DFT results

## HfGeO4 (I41/a), +2.4% uniaxial strain along [100], other dimensions held
DFT-PBEsol results
static relative permittivity: 18.2

## monoclinic CuAg2C3N3S3 (Cm, #8), +3.6% biaxial strain in the (001) plane, other dimensions held
HSE12s results
computed direct band gap: 3.675 eV
strain energy Es: 6.470 meV atom⁻¹
half-trace of the in-plane stress tensor (compression negative): 1.410 GPa

## rhombohedral In2Al5As4P3 (R3m, #160)
mBEEF results
computed energy band gap: 1.47 eV

## trigonal RbKSeS (P3m1, #156)
rMS-RPBEl results
hole effective mass mh* harmonically averaged over directions: 2.654 m0